Computed values

Q: What does revPBE give for TiTaRe2 (Pmmm) (+2% biaxial strain in the (010) plane)?
A: The average DOS within approximately ±0.2 eV of the Fermi level is 0.508 states/eV per atom.

Task: estimate the r²SCAN result for PtNi4CuAl6 (Pm) (+0.5% uniaxial strain along [010]).
Answer: theoretical band-gap energy 0.00 eV

Q: What does PBEsol give for CrSBr (#59) (ferromagnetic (110) planes stacked antiferromagnetically) (remark: doubtful: it includes the strain energy of another functional's geometry)?
A: The E − E(FM start) is 51.80 meV per Cr atom.

Q: What does r2SCAN+rVV10+SOC give for a sheet of MoSe<sub>2</sub> (molybdenum selenide) (at the lattice parameters of MoS<sub>2</sub>)?
A: The frequency of the lowest Γ-point optical mode (negative values denote imaginary frequencies) is 172.3 cm⁻¹.

Q: What does PBEsol give for ordered PdPtGe<sub>0.5</sub>Si<sub>1.5</sub> (#6) (remark: doubtful: it includes the strain energy of another functional's geometry)?
A: The ΔE<sub>f</sub> is -0.64 eV atom⁻¹.

Q: What does PET-OMat-S (machine-learned potential) give for MgNiCr4O8 (F-43m) (+1.2% biaxial strain in the (111) plane)?
A: The cell volume per atom is 11.0 A^3/atom.

Task: estimate the PET-OMat-S (machine-learned potential) result for ordered Sn<sub>0.2</sub>Si<sub>0.8</sub>C (#160).
Answer: ΔE<sub>f</sub> 0.05 eV atom⁻¹

Q: What does PBE give for Cu2NiO4 (Imma) (-1% biaxial strain in the (001) plane)?
A: The lattice parameter along the a axis is 5.604 angstrom, the b-axis length is 5.668 angstrom, the unit-cell edge length c is 8.910 angstrom, the density ρ is 5.862 g/cm^3, the average distance from each atom to its closest neighbor is 1.925 angstrom and the minimum first-shell distance around O is 1.910 angstrom.